We ran r2SCAN on HSE06 geometries on Ge on Zr's site next to Ge on Zr's site in monoclinic ZrO2 (space group P21/c) (charge +1, spin 1/2, about Ci symmetry, nucleus: Zr with 7 O at 2.02 to 2.72 Å, 2.72 Å from the atom with the most spin, mean of 2 alike) (remark: the isotropic part lacks core polarization; in a test radical the isotropic part was over 25% off the all-electron value) and found that its ⁹¹Zr dipolar hyperfine term T (A∥ = a_iso + 2T) is -0.21 MHz.